First-principles data

Ta2Pd (Fmmm, #69); PET-MAD-S 1.6 (machine-learned potential); bulk modulus: 189 GPa
HgInPSe (R3m); r²SCAN; bulk modulus: 58 GPa